r²SCAN predicts that an ordered alloy with Te on 1 of 16 Cu sites in Cu (Fm-3m) (neutral Cu15Te cell of symmetry Im-3m, in tension along [110], other stresses relaxed) has a transverse strain ε_[001] under an applied tensile strain of 1% of -0.9 %, a transverse strain ε_[001] under an applied tensile strain of 2.5% of -2.3 %, a transverse strain ε_[001] under an applied tensile strain of 5% of -4.8 %, a transverse strain ε_[001] under an applied tensile strain of 6.2% of -6.1 %, a transverse strain ε_[001] under an applied tensile strain of 7.5% of -7.5 % and a transverse strain ε_[001] under an applied tensile strain of 8.8% of -8.8 %.